Calculated properties

Sc4Ir2In (R-3m), Pt substituting for Ir, 1 in 8
functional: GGA-PBEsol
substitution energy: -0.56 eV

Hf5In3 (P6_3/mcm, hexagonal), zirconium atom occupying a hafnium lattice site (Zr_Hf) (8-fold site), 1/20 substitution
functional: BLYP
remark: doubtful: it includes the strain energy of another functional's geometry
substitution energy: -0.22 eV

Ga2Hf2Pt (C2/m, monoclinic), zirconium atom occupying a hafnium lattice site (Zr_Hf) (10-fold site), 1/12 substitution
functional: PET-OMat-S (machine-learned potential)
substitution energy: -0.17 eV

N3Nb2Ta (P2_1/m, monoclinic), hydrogen atom occupying a nitrogen lattice site (H_N) (next to 2 Nb and 4 Ta), 1/12 substitution
functional: WC
remark: doubtful: it includes the strain energy of another functional's geometry
substitution energy: 3.54 eV

CuAlTe2 (I-42d), Cd substituting for Cu, 1 in 8
functional: GGA-PBEsol
substitution energy: 0.89 eV

La8PSn5 (I-4, tetragonal), antimony atom occupying a tin lattice site (Sb_Sn) (site 1 of 2), 1/10 substitution
functional: mBEEF
remark: doubtful: it includes the strain energy of another functional's geometry
substitution energy: -0.84 eV

ordered PbSe0.25Te0.75 (Pmmm, orthorhombic), antimony atom occupying a lead lattice site (Sb_Pb) (site 2 of 3), 1/16 substitution
functional: MACE-MPA-0 (machine-learned potential)
substitution energy: 0.90 eV

AsBa3P (Cmmm, orthorhombic), selenium atom occupying an arsenic lattice site (Se_As) (4-fold site), 1/6 substitution
functional: SOGGA
remark: doubtful: it includes the strain energy of another functional's geometry
substitution energy: -1.36 eV

ordered Sr0.7Ca0.3 (P-1, triclinic), yttrium atom occupying a strontium lattice site (Y_Sr) (site 2 of 4), 1/21 substitution
functional: r²SCAN
substitution energy: 0.75 eV

MgCd3Hg3S7 (P1), Al substituting for Cd (site 1 of 3), 1 in 6
functional: r2SCAN+rVV10
substitution energy: -0.51 eV

CdPb3SnTe5 (Cm, monoclinic), silver atom occupying a lead lattice site (Ag_Pb) (site 2 of 3), 1/9 substitution
functional: DFT-LDA
remark: doubtful: it includes the strain energy of another functional's geometry
substitution energy: 1.01 eV

AgCuSb (P4/nmm, tetragonal), silicon atom occupying an antimony lattice site (Si_Sb), 1/8 substitution
functional: DFT-LDA
remark: doubtful: it includes the strain energy of another functional's geometry
substitution energy: 0.34 eV